First-principles data

| formula | symmetry | theory | result |
|---|---|---|---|
| MoClF2 | I41/amd | r2SCAN+U | mass density 2.98 g/cm3 |
| GaBiTe2Se | P3m1 | HSE06+D3 | computed E_gap 0.8 eV |